Relaxed structures from a DFT study of Fe on Mg's site in MgZn3Se4 (P-43m)

They can include metastable forms and reference structures, such as a clean host or a free molecule. Learned potentials proposed many of the starting structures, and made any amorphous part.

A periodic cell (FeMg11Se48Zn36, charge +1, atomic moments summing to 4.5 μB), relaxed in r2SCAN:
96
Lattice="5.7376 11.4751 5.7376 5.7376 5.7376 -11.4751 -5.7376 11.4751 -5.7376" pbc="T T T"
Zn 0.041 14.356 -14.333
Zn 2.876 17.186 -14.335
Se 1.471 15.759 -12.932
Mg -0.002 11.481 -11.472
Zn 2.876 14.353 -11.465
Mg -0.005 17.215 -11.456
Zn 2.857 20.075 -11.478
Zn 2.873 8.624 -11.431
Se 4.274 10.031 -10.006
Se 1.466 12.956 -10.007
Se -1.475 15.748 -9.995
Se 4.265 15.764 -10.004
Se 1.462 18.688 -10.005
Se 4.266 21.474 -10.014
Zn 2.871 5.787 -8.594
Zn -0.011 8.624 -8.592
Zn 5.696 8.62 -8.606
Zn -2.857 11.525 -8.603
Zn 2.865 11.496 -8.601
Zn 0.009 14.361 -8.604
Zn 5.725 14.355 -8.616
Zn 2.857 17.22 -8.605
Zn 8.6 17.189 -8.611
Zn 5.729 20.079 -8.603
Zn 2.871 22.951 -8.619
Se 4.276 7.217 -7.194
Se 1.479 10.01 -7.212
Se 7.199 9.99 -7.228
Se -1.458 12.955 -7.197
Se 4.276 12.954 -7.208
Se 1.466 15.757 -7.194
Se 7.199 15.759 -7.206
Se 4.256 18.691 -7.2
Se 1.468 21.493 -7.218
Se 7.219 21.464 -7.193
Se 4.28 24.44 -7.229
Zn -2.87 14.358 -5.777
Zn 8.604 14.351 -5.779
Zn 2.881 2.886 -5.747
Mg 0.002 5.743 -5.739
Zn -2.86 8.619 -5.696
Zn 2.869 8.623 -5.727
Mg 0.018 11.478 -5.741
Mg 5.749 11.483 -5.748
Zn 2.867 14.345 -5.743
Mg -0.011 17.22 -5.726
Mg 5.724 17.225 -5.733
Zn 2.85 20.088 -5.74
Se 1.467 7.217 -4.271
Se -1.458 10.022 -4.266
Se 4.28 10.019 -4.271
Se -4.339 12.882 -4.338
Se 1.469 12.95 -4.275
Se 7.229 12.968 -4.285
Se -1.491 15.729 -4.275
Se 4.257 15.756 -4.269
Se 10.077 15.824 -4.337
Se 7.201 18.696 -4.262
Se 4.241 21.496 -4.252
Se 1.452 18.706 -4.245
Zn 0.043 2.886 -2.864
Zn -2.856 5.73 -2.855
Zn 2.873 5.758 -2.872
Zn 0.009 8.616 -2.861
Zn 5.731 8.607 -2.87
Zn 2.869 11.482 -2.88
Zn -0.004 14.337 -2.88
Zn 5.734 14.35 -2.886
Zn 2.855 17.214 -2.865
Zn -0.043 20.09 -2.87
Se 1.468 4.293 -1.463
Se -1.472 7.225 -1.472
Se 4.267 7.216 -1.461
Se 1.47 10.026 -1.472
Se -1.483 12.942 -1.482
Se 4.274 12.953 -1.481
Se 1.461 15.736 -1.471
Se 7.222 15.758 -1.495
Se -1.473 18.675 -1.472
Se 4.245 18.702 -1.456
Se 1.399 21.563 -1.397
Fe 0.004 0.009 0.005
Mg 0.001 5.771 0.001
Zn 2.858 8.618 -0.012
Mg 0.002 11.487 0.003
Mg 5.742 11.487 -0.013
Zn 2.871 14.342 -0.008
Mg 0.003 17.207 0.003
Se 1.472 7.227 1.472
Se 4.268 10.022 1.463
Se 1.483 12.949 1.484
Se 7.212 12.958 1.464
Se 4.281 15.727 1.483
Se 1.475 18.683 1.476
Zn 2.852 5.733 2.854
Se 4.346 12.879 4.346

A periodic cell (FeMg5Se24Zn18, charge +1, net moment 5 μB), relaxed in HSE06:
48
Lattice="-5.7376 -5.7376 5.7376 -5.7376 5.7376 5.7376 -5.7376 0 -11.4751" pbc="T T T"
Zn -8.609 0.046 -8.601
Se -7.219 1.485 -7.185
Zn -8.598 -2.867 -5.779
Mg -5.75 0.005 -5.715
Zn -8.608 2.883 -5.697
Se -10.074 -4.333 -4.342
Se -7.223 -1.489 -4.281
Se -10.01 1.462 -4.279
Zn -11.506 -2.869 -2.863
Zn -8.602 -0.01 -2.869
Zn -2.878 -0.037 -2.876
Zn -11.426 2.885 -2.876
Zn -5.735 2.857 -2.862
Se -7.212 -4.28 -1.492
Se -10.006 -1.495 -1.485
Se -4.291 -1.455 -1.462
Se -12.922 1.488 -1.494
Se -7.208 1.46 -1.466
Se -10.017 4.29 -1.455
Zn -8.605 -2.89 -0.004
Mg -11.456 0.003 -0.026
Mg -5.756 0.002 0.022
Zn -8.604 2.865 -0.004
Se -1.401 -1.384 1.397
Se -9.997 -4.28 1.485
Se -12.92 -1.455 1.457
Se -7.203 -1.497 1.48
Se -10.001 1.46 1.46
Se -4.288 1.488 1.486
Se -7.193 4.289 1.45
Zn -5.702 -2.87 2.857
Zn -14.332 -0.037 2.869
Zn -8.607 -0.011 2.862
Zn -11.474 2.858 2.854
Zn -5.781 2.885 2.869
Se -7.136 -4.333 4.336
Se -9.99 -1.488 4.275
Se -4.257 -1.457 4.252
Se -7.199 1.462 4.271
Fe -5.737 -5.728 5.735
Mg -11.461 0.006 5.711
Mg -5.736 -0.005 5.734
Zn -8.602 2.883 5.688
Zn -8.613 -2.867 5.77
Se -7.215 -1.457 7.217
Se -9.989 1.486 7.179
Zn -8.598 0.046 8.593
Se -10.073 -1.383 10.073

A periodic cell (FeMg5Se24Zn18, net moment 4 μB), relaxed in HSE06:
48
Lattice="-5.7376 -5.7376 5.7376 -5.7376 5.7376 5.7376 -5.7376 0 -11.4751" pbc="T T T"
Zn -8.59 0.009 -8.619
Se -7.202 1.472 -7.201
Zn -8.617 -2.875 -5.747
Mg -5.74 0.005 -5.734
Zn -8.617 2.878 -5.741
Se -10.042 -4.291 -4.31
Se -7.208 -1.47 -4.281
Se -10.006 1.465 -4.272
Zn -11.478 -2.876 -2.881
Zn -8.604 -0.007 -2.869
Zn -2.854 -0.004 -2.859
Zn -11.474 2.879 -2.884
Se -7.206 -4.275 -1.481
Se -10.012 -1.474 -1.47
Se -4.269 -1.463 -1.465
Se -12.94 1.473 -1.474
Se -7.202 1.466 -1.466
Se -10.016 4.278 -1.472
Zn -8.605 -2.877 -0.004
Mg -11.477 0.003 -0.011
Mg -5.735 0.002 0.007
Zn -8.605 2.876 -0.004
Se -10.003 -4.275 1.475
Se -12.941 -1.463 1.459
Se -7.198 -1.476 1.464
Se -10.007 1.466 1.459
Se -4.269 1.474 1.467
Se -7.194 4.276 1.465
Zn -11.474 -2.868 2.867
Zn -5.73 -2.876 2.874
Zn -14.355 -0.003 2.852
Zn -8.605 -0.008 2.863
Zn -11.473 2.869 2.862
Zn -5.733 2.88 2.877
Se -7.168 -4.291 4.303
Se -10.004 -1.469 4.275
Se -4.263 -1.455 4.259
Se -7.203 1.466 4.266
Se -4.304 4.303 4.305
Fe -5.737 -5.73 5.735
Zn -8.593 -2.875 5.738
Mg -11.472 0.005 5.729
Mg -5.737 0.002 5.735
Zn -8.592 2.878 5.733
Se -7.21 -1.456 7.21
Se -10.006 1.472 7.194
Se -7.168 4.303 7.165
Zn -8.619 0.008 8.613

A periodic cell (FeMg5Se24Zn18, charge -1, net moment 3 μB), relaxed in HSE06:
48
Lattice="-5.7376 -5.7376 5.7376 -5.7376 5.7376 5.7376 -5.7376 0 -11.4751" pbc="T T T"
Se -7.203 1.468 -7.209
Zn -8.637 2.895 -5.78
Zn -8.645 -2.902 -5.718
Mg -5.743 0.005 -5.749
Se -10.053 -4.315 -4.313
Se -7.206 -1.464 -4.281
Se -10.008 1.475 -4.274
Zn -11.456 -2.901 -2.907
Zn -5.736 -2.859 -2.867
Zn -8.612 -0.001 -2.876
Zn -11.517 2.894 -2.9
Zn -2.833 0.027 -2.842
Se -7.2 -4.273 -1.468
Se -10.018 -1.465 -1.468
Se -4.261 -1.466 -1.467
Se -12.948 1.47 -1.47
Se -7.199 1.467 -1.466
Se -10.014 4.275 -1.477
Zn -8.605 -2.864 -0.004
Mg -11.491 0.003 -0.008
Mg -5.72 0.002 0.003
Zn -8.605 2.885 -0.004
Se -1.418 -1.415 1.419
Se -10.009 -4.273 1.461
Se -12.95 -1.467 1.461
Se -7.193 -1.466 1.462
Se -10.01 1.467 1.46
Se -4.262 1.47 1.462
Se -7.197 4.272 1.47
Zn -14.376 0.028 2.835
Zn -2.839 -0.032 2.84
Zn -11.473 -2.859 2.859
Zn -5.753 -2.9 2.9
Zn -8.598 -0.001 2.869
Zn -5.692 2.893 2.894
Se -7.158 -4.314 4.307
Se -10.005 -1.464 4.275
Se -4.27 -1.462 4.271
Se -7.202 1.476 4.268
Fe -5.735 -5.73 5.732
Zn -8.566 -2.901 5.711
Mg -11.468 0.005 5.744
Mg -5.737 0.004 5.735
Zn -8.571 2.896 5.774
Se -7.203 -1.462 7.199
Se -10.006 1.469 7.202
Zn -8.633 -0.032 8.627
Se -10.052 -1.417 10.049

A periodic cell (FeMg5Se24Zn18, charge -2, net moment 2 μB), relaxed in HSE06:
48
Lattice="-5.7376 -5.7376 5.7376 -5.7376 5.7376 5.7376 -5.7376 0 -11.4751" pbc="T T T"
Se -7.22 1.456 -7.226
Mg -5.742 0.007 -5.764
Zn -8.631 2.898 -5.787
Zn -8.623 -2.899 -5.726
Se -10.057 -4.283 -4.317
Se -7.197 -1.468 -4.291
Se -10.015 1.479 -4.284
Zn -11.458 -2.895 -2.889
Zn -8.604 0.005 -2.885
Zn -2.83 0.044 -2.853
Zn -11.525 2.891 -2.9
Zn -5.752 2.873 -2.884
Se -7.19 -4.267 -1.458
Se -10.017 -1.457 -1.473
Se -4.248 -1.461 -1.465
Se -12.954 1.447 -1.479
Se -7.192 1.453 -1.455
Se -10.023 4.267 -1.483
Zn -8.605 -2.867 -0.002
Mg -11.497 -0.007 -0.007
Mg -5.713 -0.007 0.003
Zn -8.602 2.878 -0.004
Se -10.018 1.456 1.448
Se -10.022 -4.266 1.453
Se -12.966 -1.457 1.457
Se -7.192 -1.457 1.469
Se -4.254 1.445 1.472
Se -7.186 4.266 1.477
Zn -2.832 -0.066 2.829
Zn -14.379 0.043 2.845
Zn -5.752 -2.897 2.883
Zn -8.605 0.007 2.877
Zn -11.461 2.871 2.876
Zn -5.683 2.889 2.89
Se -7.152 -4.282 4.316
Se -10.011 -1.466 4.281
Se -4.275 -1.469 4.273
Se -7.195 1.479 4.276
Se -4.336 4.326 4.337
Fe -5.734 -5.685 5.735
Zn -8.587 -2.897 5.719
Mg -5.737 0.004 5.735
Mg -11.468 0.004 5.758
Zn -8.577 2.899 5.778
Se -7.137 4.327 7.133
Se -7.198 -1.468 7.199
Se -9.99 1.458 7.218
Zn -8.642 -0.065 8.641

A periodic cell (FeMg5Se24Zn18, charge -4), relaxed in HSE06 with forces of up to 0.11 eV/Å left:
48
Lattice="-5.7376 -5.7376 5.7376 -5.7376 5.7376 5.7376 -5.7376 0 -11.4751" pbc="T T T"
Se -7.188 1.427 -7.282
Se -10.006 -1.494 -7.187
Se -10.168 4.401 -7.008
Zn -8.647 2.886 -5.881
Mg -5.717 0.046 -5.771
Mg -11.469 -0.027 -5.727
Zn -8.689 -2.925 -5.645
Se -12.749 4.406 -4.458
Se -10.154 -4.433 -4.442
Se -12.915 -1.499 -4.26
Se -7.168 -1.415 -4.26
Se -10.013 1.499 -4.282
Zn -11.378 -2.951 -2.963
Zn -8.604 0.052 -2.879
Zn -11.611 2.903 -2.928
Zn -5.721 -2.798 -2.806
Zn -14.416 -0.138 -2.779
Zn -2.749 0.108 -2.786
Se -7.214 -4.235 -1.455
Se -10.013 -1.398 -1.457
Se -7.171 1.483 -1.455
Se -10.035 4.266 -1.491
Se -4.205 -1.446 -1.437
Se -12.995 1.455 -1.441
Zn -8.591 -2.784 0.004
Fe -17.176 -0.016 0.016
Mg -11.515 0.032 0.008
Mg -5.685 0.008 0.011
Zn -8.588 2.934 -0.006
Se -12.982 -1.457 1.425
Se -4.202 1.434 1.445
Se -9.998 -4.212 1.454
Se -7.201 -1.395 1.492
Se -10.038 1.532 1.455
Se -7.171 4.26 1.503
Zn -11.484 -2.799 2.837
Zn -2.79 -0.152 2.769
Zn -14.425 0.07 2.787
Zn -8.603 0.086 2.887
Zn -5.579 2.889 2.931
Zn -5.809 -2.949 2.968
Se -10.02 -1.406 4.262
Se -7.175 1.505 4.303
Se -7.001 -4.428 4.481
Zn -8.508 -2.927 5.658
Mg -11.482 0.036 5.783
Zn -8.548 2.89 5.889
Se -10.013 1.435 7.278

A periodic cell (FeMg5Se24Zn18, charge -4), relaxed in HSE06:
48
Lattice="-5.7376 -5.7376 5.7376 -5.7376 5.7376 5.7376 -5.7376 0 -11.4751" pbc="T T T"
Zn -8.562 -0.072 -8.649
Se -10.014 -1.487 -7.187
Se -7.182 1.445 -7.229
Se -10.058 4.317 -7.142
Zn -8.59 2.88 -5.814
Zn -8.626 -2.881 -5.682
Mg -11.475 -0.015 -5.731
Mg -5.727 0.021 -5.737
Fe -11.453 5.725 -5.731
Se -10.059 -4.329 -4.325
Se -12.935 -1.483 -4.274
Se -7.177 -1.432 -4.257
Se -10.015 1.497 -4.299
Se -12.848 4.299 -4.329
Zn -11.429 -2.901 -2.904
Zn -8.595 0.06 -2.887
Zn -11.514 2.875 -2.878
Zn -5.717 -2.828 -2.837
Zn -14.355 -0.058 -2.836
Zn -2.818 0.065 -2.847
Se -10.017 -1.412 -1.474
Se -10.016 4.268 -1.461
Se -7.183 -4.236 -1.421
Se -4.233 -1.457 -1.432
Se -12.96 1.467 -1.449
Se -7.177 1.485 -1.448
Zn -8.596 -2.799 0
Mg -11.502 0.007 0.003
Mg -5.715 0.01 0.015
Zn -8.593 2.895 0.003
Se -12.967 -1.461 1.45
Se -10.009 -4.233 1.456
Se -7.192 -1.428 1.485
Se -10.03 1.488 1.451
Se -4.239 1.461 1.453
Se -7.198 4.265 1.492
Zn -11.477 -2.822 2.847
Zn -5.773 -2.902 2.912
Zn -14.346 0.057 2.854
Zn -8.586 0.066 2.878
Zn -5.667 2.883 2.875
Se -10.009 -1.429 4.273
Se -7.18 1.504 4.307
Se -7.129 -4.334 4.353
Zn -8.566 -2.889 5.69
Mg -11.482 0.007 5.763
Zn -8.575 2.883 5.816
Se -10.01 1.454 7.233

A periodic cell (FeMg5Se24Zn18, charge -3, net moment 1 μB), relaxed in HSE06:
48
Lattice="-5.7376 -5.7376 5.7376 -5.7376 5.7376 5.7376 -5.7376 0 -11.4751" pbc="T T T"
Se -10.019 -1.487 -7.192
Se -7.198 1.445 -7.232
Zn -8.624 2.872 -5.812
Zn -8.64 -2.906 -5.687
Mg -5.749 0.01 -5.744
Se -10.066 -4.353 -4.33
Se -7.194 -1.45 -4.254
Se -10.022 1.487 -4.29
Zn -11.431 -2.905 -2.91
Zn -8.609 0.036 -2.877
Zn -2.836 0.024 -2.852
Zn -11.533 2.877 -2.891
Zn -5.725 -2.849 -2.846
Zn -14.365 -0.061 -2.846
Se -7.207 -4.257 -1.463
Se -10.003 -1.44 -1.463
Se -12.959 1.46 -1.458
Se -7.186 1.474 -1.452
Se -10.033 4.268 -1.472
Se -4.258 -1.458 -1.434
Zn -8.606 -2.84 0.007
Mg -11.487 0.01 -0.014
Mg -5.73 0.004 0.019
Zn -8.605 2.889 -0.007
Se -12.964 -1.461 1.423
Se -10.018 -4.263 1.461
Se -7.206 -1.44 1.481
Se -10.021 1.478 1.451
Se -4.252 1.451 1.455
Se -7.181 4.263 1.463
Zn -11.496 -2.846 2.837
Zn -2.848 -0.074 2.838
Zn -14.376 0.025 2.839
Zn -5.777 -2.909 2.91
Zn -8.612 0.035 2.877
Zn -5.681 2.872 2.88
Se -7.146 -4.353 4.319
Se -10.035 -1.445 4.252
Se -7.197 1.486 4.285
Se -4.332 4.308 4.323
Zn -8.573 -2.899 5.681
Mg -11.473 0.021 5.744
Mg -5.743 -0.012 5.739
Fe -5.732 5.716 5.727
Zn -8.588 2.884 5.797
Se -7.142 4.313 7.138
Se -7.198 -1.485 7.194
Se -10.015 1.462 7.223

A periodic cell (FeMg5Se24Zn18, charge +3, net moment 1 μB), relaxed in HSE06:
48
Lattice="-5.7376 -5.7376 5.7376 -5.7376 5.7376 5.7376 -5.7376 0 -11.4751" pbc="T T T"
Se -7.22 1.486 -7.192
Zn -8.578 -2.864 -5.797
Mg -5.752 0.004 -5.72
Zn -8.599 2.887 -5.688
Se -10.042 -4.336 -4.339
Se -12.948 -1.467 -4.262
Se -7.226 -1.498 -4.282
Se -9.995 1.465 -4.279
Zn -11.511 -2.875 -2.867
Zn -2.904 -0.056 -2.899
Zn -8.587 -0.02 -2.864
Zn -5.726 2.844 -2.864
Zn -11.394 2.897 -2.887
Se -7.206 -4.278 -1.502
Se -9.987 -1.516 -1.505
Se -4.299 -1.459 -1.47
Se -12.909 1.496 -1.513
Se -7.205 1.465 -1.475
Se -10.006 4.3 -1.463
Se -15.782 -1.388 -1.415
Zn -8.598 -2.904 -0.011
Mg -11.44 -0.001 -0.046
Mg -5.759 -0.001 0.024
Zn -8.598 2.861 -0.014
Se -12.9 -1.458 1.448
Se -1.425 -1.393 1.403
Se -7.193 4.3 1.443
Se -9.991 -4.279 1.477
Se -7.205 -1.518 1.481
Se -9.986 1.464 1.453
Se -4.293 1.498 1.492
Zn -5.689 -2.875 2.848
Zn -8.608 -0.026 2.84
Zn -11.47 2.844 2.838
Zn -14.294 -0.058 2.877
Zn -2.881 0.066 2.876
Zn -5.803 2.897 2.866
Se -4.25 -1.469 4.241
Se -7.16 -4.335 4.323
Se -9.974 -1.498 4.258
Se -7.203 1.463 4.257
Fe -5.735 -5.72 5.73
Mg -11.446 0.003 5.696
Mg -5.729 -0.009 5.727
Zn -8.597 2.886 5.665
Zn -8.621 -2.863 5.776
Se -9.98 1.485 7.174
Zn -8.578 0.063 8.576

A periodic cell (FeMg5Se24Zn18, charge -4, net moment 2 μB), relaxed in HSE06:
48
Lattice="-5.7376 -5.7376 5.7376 -5.7376 5.7376 5.7376 -5.7376 0 -11.4751" pbc="T T T"
Se -7.134 -1.39 -10.052
Se -7.197 1.432 -7.234
Zn -8.62 2.869 -5.822
Zn -8.61 -2.908 -5.699
Mg -5.764 -0.011 -5.732
Se -10.064 -4.329 -4.323
Se -7.208 -1.454 -4.254
Se -10.04 1.541 -4.295
Zn -11.435 -2.89 -2.898
Zn -8.595 0.087 -2.884
Zn -11.539 2.901 -2.871
Zn -2.859 0.04 -2.835
Se -7.19 -4.282 -1.461
Se -9.998 -1.436 -1.481
Se -12.963 1.429 -1.491
Se -10.019 4.278 -1.477
Se -4.242 -1.47 -1.411
Se -7.176 1.512 -1.42
Zn -8.61 -2.859 -0.006
Fe -17.198 -0.006 -0.008
Mg -11.485 -0.002 -0.031
Mg -5.712 0.016 0.028
Zn -8.604 2.899 0.02
Se -12.978 -1.467 1.415
Se -10.014 1.456 1.437
Se -10.038 -4.272 1.456
Se -7.175 -1.465 1.466
Se -4.225 1.452 1.471
Se -7.187 4.277 1.505
Zn -11.502 -2.851 2.833
Zn -14.369 0.038 2.834
Zn -5.763 -2.921 2.892
Zn -2.864 -0.084 2.863
Zn -8.581 0.036 2.852
Zn -11.452 2.879 2.874
Zn -5.67 2.88 2.879
Se -10.032 -1.436 4.228
Se -7.144 -4.339 4.321
Se -4.303 -1.495 4.296
Se -7.208 1.524 4.286
Se -4.327 4.314 4.327
Zn -8.594 -2.891 5.655
Mg -11.479 -0.007 5.745
Mg -5.742 0.024 5.727
Zn -8.582 2.902 5.835
Se -7.185 -1.494 7.149
Se -10.007 1.426 7.218
Zn -8.611 -0.1 8.606

A periodic cell (FeMg5Se24Zn18, charge +1, net moment 5 μB), relaxed in DD-RSH-CAM with forces of up to 0.13 eV/Å left:
48
Lattice="-5.7376 -5.7376 5.7376 -5.7376 5.7376 5.7376 -5.7376 0 -11.4751" pbc="T T T"
Zn -8.616 0.05 -8.594
Se -7.21 1.475 -7.179
Zn -8.588 -2.86 -5.779
Mg -5.748 0.005 -5.713
Zn -8.599 2.874 -5.693
Se -10.055 -4.319 -4.324
Se -7.213 -1.479 -4.284
Se -10.015 1.453 -4.283
Zn -11.506 -2.862 -2.854
Zn -8.6 -0.008 -2.867
Zn -2.887 -0.038 -2.885
Zn -11.424 2.877 -2.868
Zn -5.736 2.857 -2.862
Se -7.202 -4.282 -1.483
Se -10.009 -1.485 -1.475
Se -4.3 -1.448 -1.456
Se -12.915 1.478 -1.484
Se -7.202 1.455 -1.459
Se -10.023 4.296 -1.447
Zn -8.605 -2.89 -0.004
Mg -11.453 0.002 -0.023
Mg -5.758 0.001 0.019
Zn -8.605 2.865 -0.004
Se -1.417 -1.401 1.412
Se -7.188 4.295 1.442
Se -10.006 -4.283 1.476
Se -7.201 -1.487 1.47
Se -12.912 -1.449 1.451
Se -10.006 1.455 1.453
Se -4.295 1.477 1.477
Zn -5.702 -2.863 2.848
Zn -14.323 -0.038 2.879
Zn -8.609 -0.009 2.86
Zn -11.473 2.858 2.854
Zn -5.784 2.877 2.861
Se -7.155 -4.318 4.318
Se -9.999 -1.478 4.277
Se -4.266 -1.452 4.262
Se -7.194 1.453 4.276
Fe -5.737 -5.725 5.735
Mg -11.463 0.005 5.709
Mg -5.736 -0.004 5.734
Zn -8.611 2.875 5.684
Zn -8.623 -2.86 5.77
Se -7.206 -1.453 7.207
Se -9.999 1.476 7.172
Zn -8.591 0.05 8.585
Se -10.056 -1.401 10.057

A periodic cell (FeMg5Se24Zn18, net moment 4 μB), relaxed in DD-RSH-CAM with forces of up to 0.17 eV/Å left:
48
Lattice="-5.7376 -5.7376 5.7376 -5.7376 5.7376 5.7376 -5.7376 0 -11.4751" pbc="T T T"
Zn -8.599 0.012 -8.61
Se -7.192 1.463 -7.195
Zn -8.606 -2.866 -5.747
Mg -5.738 0.004 -5.734
Zn -8.607 2.869 -5.737
Se -10.015 -4.268 -4.283
Se -7.197 -1.461 -4.283
Se -10.01 1.457 -4.276
Zn -11.478 -2.866 -2.87
Zn -8.602 -0.006 -2.867
Zn -2.865 -0.004 -2.869
Zn -11.471 2.871 -2.874
Zn -5.737 2.868 -2.87
Se -7.195 -4.278 -1.471
Se -10.015 -1.464 -1.458
Se -4.278 -1.457 -1.461
Se -12.933 1.463 -1.464
Se -7.197 1.46 -1.46
Se -10.02 4.283 -1.463
Zn -8.605 -2.878 -0.004
Mg -11.475 0.002 -0.008
Mg -5.737 0.001 0.003
Zn -8.605 2.873 -0.004
Se -10.014 -4.278 1.465
Se -12.932 -1.457 1.455
Se -7.196 -1.466 1.453
Se -10.012 1.46 1.453
Se -4.276 1.464 1.457
Se -7.191 4.281 1.456
Zn -5.73 -2.866 2.863
Zn -14.345 -0.003 2.863
Zn -8.607 -0.006 2.861
Zn -11.472 2.868 2.862
Zn -5.737 2.872 2.867
Se -7.195 -4.267 4.276
Se -10.015 -1.459 4.277
Se -4.273 -1.45 4.269
Se -7.199 1.457 4.269
Se -4.279 4.279 4.28
Fe -5.737 -5.728 5.735
Zn -8.604 -2.866 5.738
Mg -11.474 0.004 5.729
Mg -5.737 0.004 5.735
Zn -8.602 2.869 5.729
Se -7.2 -1.451 7.2
Se -10.016 1.463 7.187
Se -7.193 4.279 7.19
Zn -8.61 0.012 8.603

A periodic cell (FeMg5Se24Zn18, charge -1, net moment 3 μB), relaxed in DD-RSH-CAM:
48
Lattice="-5.7376 -5.7376 5.7376 -5.7376 5.7376 5.7376 -5.7376 0 -11.4751" pbc="T T T"
Zn -8.583 -0.028 -8.628
Se -7.195 1.46 -7.201
Zn -8.631 2.889 -5.777
Zn -8.637 -2.895 -5.719
Mg -5.741 0.003 -5.749
Se -10.034 -4.296 -4.294
Se -7.197 -1.456 -4.285
Se -10.011 1.467 -4.277
Zn -11.457 -2.893 -2.899
Zn -5.736 -2.861 -2.869
Zn -8.61 0 -2.874
Zn -11.513 2.888 -2.893
Zn -2.841 0.027 -2.85
Se -7.191 -4.278 -1.459
Se -10.022 -1.456 -1.457
Se -4.27 -1.462 -1.464
Se -12.94 1.462 -1.461
Se -7.193 1.46 -1.46
Se -10.017 4.278 -1.468
Zn -8.605 -2.865 -0.004
Mg -11.491 0.002 -0.005
Mg -5.721 0.002 0
Zn -8.605 2.881 -0.004
Se -1.436 -1.433 1.437
Se -10.018 -4.278 1.453
Se -12.941 -1.463 1.458
Se -7.189 -1.457 1.451
Se -10.016 1.46 1.454
Se -4.27 1.462 1.454
Se -7.193 4.276 1.461
Zn -14.368 0.028 2.843
Zn -11.473 -2.861 2.861
Zn -5.753 -2.892 2.892
Zn -8.599 0 2.868
Zn -5.696 2.888 2.887
Se -7.177 -4.295 4.287
Se -10.015 -1.455 4.279
Se -4.278 -1.455 4.279
Se -7.198 1.467 4.271
Fe -5.735 -5.729 5.732
Zn -8.574 -2.894 5.711
Mg -11.47 0.003 5.745
Mg -5.737 0.007 5.735
Zn -8.578 2.89 5.77
Se -7.195 -1.456 7.191
Se -10.014 1.462 7.194
Zn -8.627 -0.028 8.621
Se -10.034 -1.435 10.032

A periodic cell (FeMg5Se24Zn18, charge -2, net moment 2 μB), relaxed in DD-RSH-CAM with forces of up to 0.10 eV/Å left:
48
Lattice="-5.7376 -5.7376 5.7376 -5.7376 5.7376 5.7376 -5.7376 0 -11.4751" pbc="T T T"
Se -7.216 1.449 -7.219
Mg -5.749 0.002 -5.769
Zn -8.618 2.894 -5.778
Zn -8.608 -2.889 -5.728
Se -10.034 -4.257 -4.296
Se -7.188 -1.456 -4.289
Se -10.019 1.474 -4.287
Zn -11.458 -2.883 -2.875
Zn -8.6 0.014 -2.879
Zn -2.839 0.048 -2.862
Zn -11.516 2.888 -2.886
Zn -5.749 2.866 -2.883
Se -4.261 -1.453 -1.467
Se -10.015 -1.446 -1.462
Se -12.948 1.438 -1.48
Se -10.019 4.277 -1.47
Se -7.176 -4.278 -1.441
Se -7.176 1.446 -1.442
Zn -8.604 -2.871 -0.001
Mg -11.502 -0.008 -0.013
Mg -5.708 -0.009 0.008
Zn -8.603 2.869 -0.004
Se -10.036 -4.278 1.437
Se -10.034 1.449 1.436
Se -12.952 -1.451 1.458
Se -7.193 -1.447 1.458
Se -4.259 1.437 1.472
Se -7.189 4.274 1.465
Zn -2.839 -0.074 2.839
Zn -5.751 -2.886 2.869
Zn -14.369 0.048 2.853
Zn -8.608 0.016 2.871
Zn -11.465 2.866 2.874
Zn -5.692 2.885 2.876
Se -7.176 -4.257 4.293
Se -10.022 -1.454 4.279
Se -4.289 -1.466 4.287
Se -7.191 1.475 4.28
Se -4.322 4.296 4.322
Fe -5.735 -5.686 5.735
Zn -8.602 -2.886 5.72
Mg -5.737 0.008 5.736
Mg -11.462 0 5.763
Zn -8.59 2.896 5.769
Se -7.152 4.298 7.15
Se -7.185 -1.465 7.185
Se -9.992 1.45 7.21
Zn -8.634 -0.074 8.631

A periodic cell (FeMg5Se24Zn18, charge -4), relaxed in DD-RSH-CAM with forces of up to 0.11 eV/Å left:
48
Lattice="-5.7376 -5.7376 5.7376 -5.7376 5.7376 5.7376 -5.7376 0 -11.4751" pbc="T T T"
Se -7.205 1.42 -7.252
Se -10.046 4.304 -7.085
Mg -5.732 0.037 -5.77
Zn -8.565 2.877 -5.769
Zn -8.612 -2.88 -5.696
Mg -11.471 -0.002 -5.73
Fe -11.459 5.638 -5.749
Se -10.087 -4.34 -4.395
Se -12.874 -1.499 -4.292
Se -7.176 -1.399 -4.266
Se -10.029 1.511 -4.287
Zn -11.397 -2.925 -2.89
Zn -8.583 0.091 -2.861
Zn -11.559 2.91 -2.881
Zn -5.733 -2.836 -2.847
Zn -14.353 -0.129 -2.83
Zn -2.797 0.081 -2.827
Se -9.987 -1.401 -1.462
Se -12.965 1.435 -1.469
Se -10.034 4.292 -1.488
Se -7.185 -4.242 -1.422
Se -4.261 -1.431 -1.448
Se -7.132 1.485 -1.417
Zn -8.598 -2.815 0.013
Mg -11.499 0.007 -0.024
Mg -5.697 0.002 0.045
Zn -8.592 2.911 0.002
Se -10.012 -4.249 1.443
Se -10.058 1.491 1.429
Se -12.941 -1.427 1.458
Se -7.199 -1.41 1.489
Se -4.219 1.427 1.479
Se -7.15 4.283 1.498
Zn -11.469 -2.837 2.85
Zn -2.839 -0.14 2.841
Zn -14.385 0.092 2.834
Zn -5.79 -2.933 2.906
Zn -8.61 0.088 2.867
Zn -5.633 2.899 2.887
Se -4.326 -1.502 4.313
Se -10.034 -1.387 4.269
Se -7.174 1.509 4.297
Se -7.112 -4.335 4.406
Zn -8.585 -2.863 5.699
Mg -11.466 0.042 5.787
Zn -8.616 2.892 5.779
Se -7.137 4.321 7.088
Se -9.984 1.435 7.254
